Simulation summary

NiPt<sub>2</sub>Fe<sub>3</sub> (110) (P4/mmm, tetragonal) (slab thickness = 3.7 Å) was studied in DFT (r2SCAN), where its computed energy gap equals 0.00 eV.

Within DFT-PBEsol, TaNbW4Mo2 (P-4m2) is found to have a density of states within about 0.4 eV of the Fermi energy of 0.431 states/eV per atom, a G<sub>H</sub> of 125.0 GPa, a modulus of elasticity (Hill average) of 326.7 GPa, an elastic stiffness coefficient c<sub>11</sub> of 440.8 GPa, an elastic stiffness coefficient c<sub>12</sub> of 220.9 GPa and an elastic stiffness coefficient c<sub>13</sub> of 182.0 GPa.

Within DFT (LDA), AlNb<sub>2</sub>Ta (110) (P4/mmm, tetragonal) (slab thickness = 11.9 Å) is found to have a density of states within about 0.2 eV of the Fermi energy of 0.975 states/eV per atom.

Within PBEsol+SOC, Lu at the U position in ZnNi<sub>4</sub>U (F-43m, cubic) (1-in-4 replacement) is found to have a density of states within about 0.4 eV of the Fermi energy of 1.049 states/eV per atom.

Within DFT (r2SCAN), Ni<sub>2</sub>Fe (P-3m1, trigonal) is found to have a density of states within about 0.4 eV of the Fermi energy of 0.845 states/eV per atom, an electron spin polarization in an energy window around E<sub>F</sub> of -67.18 % and a maximum atom-resolved spin moment of 2.917 μ_B.

Within DFT-PBEsol, Nb substituting for Ge in GeCu2O4 (C2/c) (1 in 4) (remark: doubtful: it relaxed to a cell whose proportions differ from the given one's by over 8%) is found to have a computed largest gap near E<sub>F</sub> of 0.468 eV and a computed electronic gap between occupied and empty levels of 0.000 eV.

Within DFT-PBEsol, CuLaS<sub>2</sub> (Pnma, orthorhombic) is found to have an enthalpy of formation of -1.44 eV/atom.

Within HSE06+D3(BJ), a 2D sheet of ZrBrCl (R3m, rhombohedral) (1-layer) (remark: doubtful) is found to have an ionisation energy of 4.36 eV.

Within r²SCAN+D3(BJ), CuRh<sub>8</sub> (I4/mmm, tetragonal) is found to have an enthalpy of formation of 0.06 eV/atom.

Within DFT (LDA), Al<sub>2</sub>GaSb<sub>3</sub> (010) (Cc, monoclinic) (slab thickness = 6.5 Å) is found to have an ionisation energy of 5.05 eV.

Ag substituting for Pd (12-fold site) in La3Pd5Si (C2/m) (1 in 20) was studied in WC (remark: doubtful: it includes the strain energy of another functional's geometry), where its substitution energy E<sub>sub</sub> equals 0.98 eV.

Within DFT (r2SCAN), CaSr<sub>4</sub>Ba (P4/mmm, tetragonal) is found to have a density of states within about 0.2 eV of the Fermi energy of 1.251 states/eV per atom.

TlMgCsTe<sub>2</sub> (010) (C2/m, monoclinic) (slab thickness = 4.7 Å) was studied in AM05, where its computed energy gap equals 2.36 eV.

HfKO<sub>3</sub> (C2/m, monoclinic) was studied in TASK (remark: doubtful), where its average electron effective mass equals 3.02 m_0.

Cu<sub>6</sub>AgAlCo<sub>6</sub> (Pm, monoclinic) was studied in DFT (LDA) (remark: doubtful: it includes the strain energy of another functional's geometry), where its ΔE<sub>mix</sub> vs. R3m Co<sub>3</sub>AgCu<sub>3</sub> and R3m Co<sub>3</sub>AlCu<sub>3</sub> equals -33.98 meV atom⁻¹.

Cu<sub>2</sub>GeSeTe<sub>2</sub> (Imm2, orthorhombic) was studied in PET-OMat-S (machine-learned potential), where its lowest q = 0 optical phonon frequency ν<sub>opt</sub> (minus sign if imaginary) equals 47.89 cm-1.

Within r²SCAN+D3(BJ), a sheet of SbS2 (C2/m) (1 layer) is found to have an enthalpy of formation of -0.17 eV/atom.

Within SevenNet-l3i5 (machine-learned potential), AlCo<sub>2</sub>Zr<sub>2</sub> (Immm, orthorhombic) is found to have an enthalpy of formation of -0.50 eV/atom.

The (11-20) surface of Ba4SSe3 (R-3m) (6.9 Å film) was studied in DFT (r2SCAN), where its ionisation energy equals 3.65 eV.

Neutral He at an interstitial site in CoCu<sub>2</sub>Ba<sub>2</sub>O<sub>2</sub>S<sub>2</sub> (I4/mmm, tetragonal) (36-atom simulation cell, with respect to the elemental phases) was studied in DFT (r2SCAN) (remark: doubtful), where its formation energy E<sub>f</sub> equals 1.37 eV.

MoWNbSe<sub>6</sub> (Cm, monoclinic) was studied in optB88-vdW, where its density of states within about 0.2 eV of the Fermi energy equals 0.426 states/eV per atom.

Within hybrid DFT (HSE06), InZnZr<sub>4</sub>C<sub>2</sub> (11-20) (P-6m2, hexagonal) (slab thickness = 8.3 Å) is found to have a work function of 3.02 eV.

Within mTASK, Zn<sub>4</sub>PdY (F-43m, cubic) is found to have a density of states within about 0.4 eV of the Fermi energy of 0.469 states/eV per atom.

Within DFT-PBEsol, a neutral Mn-on-Ni antisite in Na2MnNiO4 (P2/m) (32-atom cell) is found to have a density of states within about 0.4 eV of the Fermi energy of 0.364 states/eV per atom, an electron spin polarization in an energy window around E<sub>F</sub> of -69.15 %, a M<sub>tot</sub> per cell of 19 μ_B and a maximum atom-resolved spin moment of 2.437 μ_B.

IrFe<sub>5</sub> (010) (Cmmm, orthorhombic) (slab thickness = 4.3 Å) was studied in hybrid DFT (HSE06), where its net magnetization equals 2.78 μ_B/atom.

Within DFT (r2SCAN), Mo at the Hf position (12-fold site) in Hf<sub>5</sub>Te<sub>4</sub> (I4/m, tetragonal) (doped with 10% molybdenum) is found to have a lattice constant a of 10.56 angstrom, a length of lattice vector c of 3.846 angstrom, an average of the 12 shortest interatomic distances from the doping site of 3.035 angstrom and a volumetric strain based on volume per atom of -1.452 %.

Within optPBE-vdW, LaLiNaKI<sub>6</sub> (R3, rhombohedral) is found to have an average volume per atom of 41.8 Å³/atom.

Within optB86b-vdW, zinc-blende AlN is found to have a polycrystalline longitudinal sound velocity of 10.59 km s⁻¹, an aggregate shear-wave velocity V<sub>S</sub> of 6.151 km s⁻¹ and a Debye temperature from elastic constants of 925.9 K. In experiments on AlN (P63mc), the longitudinal speed of sound is 11350 m/s. In experiments on AlN (wurtzite, P63mc), the transverse speed of sound is 6333 m/s and the Debye temperature is 950 K (0 K, calorimetric).

Ta at the Mg position (3-fold site) in hexagonal Mg<sub>3</sub>BN<sub>3</sub> (1-in-24 replacement) was studied in PET-OMat-S (machine-learned potential), where its substitution energy E<sub>sub</sub> equals 1.70 eV.

PtBaTe (11-20) (P6<sub>3</sub>/mmc, hexagonal) (slab thickness = 9.2 Å) was studied in DFT-PBEsol, where its surface energy per unit area equals 0.62 J m⁻².

AlAu<sub>2</sub>Pd<sub>3</sub> (Cmmm, orthorhombic) was studied in DFT (r2SCAN), where its average volume per atom equals 15.5 Å³/atom.

Within hybrid DFT (HSE06), LaKS<sub>2</sub> (R-3m, rhombohedral) is found to have a computed min. direct gap of 3.825 eV.